- Mo-substituted Zn$_{2}$SnO$_{4}$ (P$_{4122}$) (3.12% Zn-site substitution, [Mo] = 7.7×10²⁰ cm⁻³), neutral dopant in a periodic supercell, site coordinated by 6 O, undoped r2SCAN lattice parameters, without SOC: TASK on r2SCAN geometries (remark: the same calculation in HSE06 missed its lab check) theoretical E$_{g}$(charged) − E$_{g}$(neutral) for the undoped host with as many extra electrons in jellium -0.028 eV, absorption-edge blueshift for the pristine host with as many added electrons and a uniform compensating background 0.858 eV, m*$_{e}$,opt of the undoped host at matched carrier density with jellium compensation 0.414 m0, bare free-carrier plasmon energy of the impurity-free host with the same number of added electrons in jellium 1.60 eV